Q: What does r²SCAN+rVV10 give for Pca21 ZrO2(210) on P63/mmc Ti(0001) (remark: an idealized interface; this method failed its lab check)?
A: The inverse interface capacitance with relaxed ions is -0.6 m²/F and the added equivalent oxide thickness with relaxed ions is -0.2 Å.